We ran r²SCAN on BaCuLaS3 (space group Pnma) and found that its r2SCAN gap without the coupling is 1.59 eV.

When BaCdSe4Si (space group Ama2) is calculated with r²SCAN, the r2SCAN gap without the coupling is 2.56 eV.